Computed values

[PBEsol on r2SCAN geometries] amorphous HfO2 sandwiched between two Ru(0001) electrodes, model's 3 O atoms bonded to two Hf in the amorphous HfO2 in a stack (remark: atoms' shifts narrowly missed their lab check; one small model of the interface; the stack has a lower, rebuilt form; the shift's zero is unsure by a few tenths of an eV): mean initial-state O 1s binding-energy shift (relative to the mean line 3 to 5.5 Å from the metal in the amorphous HfO2) = -0.60 eV, lowest initial-state O 1s binding-energy shift (relative to the mean line 3 to 5.5 Å from the metal in the amorphous HfO2) = -0.62 eV, highest initial-state O 1s binding-energy shift (relative to the mean line 3 to 5.5 Å from the metal in the amorphous HfO2) = -0.57 eV
[ωB97M-V//r2SCAN+rVV10 with a CCSD(T) cluster correction] otherwise H-terminated Si(001)-(2×1), reaction SiH2CH3* → SiH* + CH4(g) (elimination from an adsorbed fragment; the group's CH3 leaves with one of its own H atoms) at the two atoms of one dimer (Ge-SiH2CH3 and Ge-H), 2.36 nm² slab cell (remark: not checked against measurements): activation barrier = 2.92 eV, reverse barrier (from the adsorbed products) = 1.21 eV
[r2SCAN on r2SCAN+rVV10 geometries] hydroxylated α-cristobalite SiO2(101) (single silanols, 4.9 OH/nm²), N atom (in Cl3H2MoN; bonded to 2 H and Mo) of the adsorbed product of the step O-MoCl4* + NH3 → O-MoCl3(NH2)* + HCl (earlier: MoCl5 binds at O-H and loses Cl as HCl), θ = 0.61 nm⁻² (remark: the product may have lower forms): Bader charge of N (ground state) = -1.20 e, Bader charge of N (with the core hole, counting its charge) = -1.24 e, adsorbate's gain of Bader electrons with the core hole (which overstates the charge transfer) = 0.18
[r2SCAN] fcc Cu(111) / 1 atomic plane of rock-salt TiN(001) / fcc Cu(111) junction, bottom/middle/top, surface cell ratio 5:3:5, ε_max = 2.3%, in-plane rotation of close-packed rows between adjacent crystals 14° (lower interface), 14° (upper interface), leads co-oriented (remark: this method missed its lab check; an idealized interface): work of adhesion (between the TiN and the upper Cu) = 1.67 J/m²
[HSE06 on r2SCAN geometries] amorphous In-Ga-O with In:Ga = 1:2, Ga atom (bonded to 4 O; to 5 O without the defect; 3.53 Å from the defect) at an O vacancy (charge 0; the missing O was bonded to 1 In and 2 Ga; nearest metals Ga at 1.6 Å, Ga at 1.8 Å, In at 2.2 Å, Ga at 3.2 Å and Ga at 3.5 Å) (remark: such values missed their lab check; a learned potential made the glass): quadrupole coupling C_Q of ⁷¹Ga = -28.3 MHz
[HSE06] Sn_Ga in free-standing monolayer GaS (remark: such values missed their lab check): transition level above valence band (+1/0) = 2.10 eV, transition level below conduction band (+1/0) = 1.13 eV, transition level relative to the vacuum level (+1/0) = -4.67 eV, transition level above valence band (0/-1) = 2.65 eV, transition level below conduction band (0/-1) = 0.59 eV, transition level relative to the vacuum level (0/-1) = -4.12 eV
[r2SCAN on r2SCAN+rVV10 geometries] hydroxylated α-Al2O3(0001) (15.3 bridging OH/nm²), Al atom (bonded to 3 C, and to O of the surface) of intact adsorbed AlMe3, θ = 0.73 nm⁻²: Bader charge of Al (ground state) = 2.33 e, Bader charge of Al (with the core hole, counting its charge) = 2.42 e, adsorbate's gain of Bader electrons with the core hole (which overstates the charge transfer) = 0.16
[ωB97M-V//r2SCAN+rVV10] AlN(0001) with a mixed 3:1 NH2:NH3 termination, one group on every top Al atom, reaction N-H* + butanal → N-(butanal·H)*, lateral cell area: 1.00 nm² (remark: not checked against measurements; the polar slab has an unscreened field): reaction energy (from the separated reactants to the adsorbed products) = 0.01 eV
[RPBE on rescaled r2SCAN geometries] Rh (Fm-3m), free-standing 1.21 nm diameter [100] nanowire, 32 atoms per repeat, 300 K, current along the wire (remark: not checked against measurements; functionals differ widely on its moments): ballistic conductance (Fermi level shifted by -0.2 eV) = 20.0 G₀, ballistic conductance (Fermi level shifted by -0.1 eV) = 16.3 G₀, ballistic conductance (Fermi level shifted by +0.1 eV) = 18.6 G₀, ballistic conductance (Fermi level shifted by +0.2 eV) = 19.9 G₀
[scalar-relativistic LDA] hydrogen–rhenium neutral-atom pair in isolation, lowest-energy state found, zero impact parameter, as a function of c.m. collision energy (remark: not checked against measurements): distance of closest approach (at 300 eV) = 0.3705 Å, distance of closest approach (at 1000 eV) = 0.2231 Å, distance of closest approach (at 3000 eV) = 0.1294 Å
[transition-state theory on r2SCAN+rVV10] hydroxylated monoclinic ZrO2(-111), with 4.5 bridging OH per nm², reaction C3H9OSi* + H2 → C3H10OSi + H* at a full inhibitor layer of (dimethylamino)trimethylsilane (bound by SiMe3(NMe2) + H* → SiC3H9* + C2H7N; 3.0 per nm²), 1.33 nm² cell, gas at 10 Pa (remark: this method missed its lab check on layers' densities and losses; a higher saddle may lie on the way; a lower path may exist): Arrhenius activation energy of the reaction from the adsorbed state (250 °C) = 1.09 eV, log10 of the prefactor of the reaction from the adsorbed state in s⁻¹ (250 °C) = 8.7, log10 of the rate constant of the reaction from the adsorbed state in s⁻¹ (250 °C) = -1.9, log10 of the reverse rate constant in s⁻¹ (250 °C) = 12.0, log10 of the reaction probability per collision (250 °C) = -17.0
[scalar-relativistic r2SCAN] iron–mercury neutral-atom pair in isolation, Hg → Fe (at rest), vs. E_lab, classical scattering on the repulsive part of V(r), lowest state found (remark: not checked against measurements): nuclear stopping cross section (at 459 eV) = 723 eV Å², nuclear stopping cross section (at 1378 eV) = 1350 eV Å², nuclear stopping cross section (at 4592 eV) = 2530 eV Å², nuclear stopping cross section (at 13776 eV) = 4230 eV Å²